With DFT-r2SCAN, we obtain for sodium incorporated on the tantalum sublattice in wolframite-type GaTaO4 (1 in 8) (remark: doubtful) a net spin magnetic moment per cell of 4 μ_B.

Calculations on Sc6P3Sb2Bi (space group C2/m) with PET-MAD-S 1.6 (machine-learned potential) yield a cell volume per atom of 22.1 Å3/atom.

With DFT-PBEsol, we obtain for the (001) facet of Mn6Co5Ni (space group No. 71) (6.0 Å film) a D(E) averaged from about 0.2 eV below to about 0.2 eV above EF of 1.266 states/eV per atom and a maximum atom-resolved spin moment of 3.290 μ_B.

With DFT-PBEsol, we obtain for lanthanum incorporated on the calcium sublattice in CaAu2Al (space group No. 194) (1 in 8) a D(E) averaged from about 0.4 eV below to about 0.4 eV above EF of 0.421 states/eV per atom.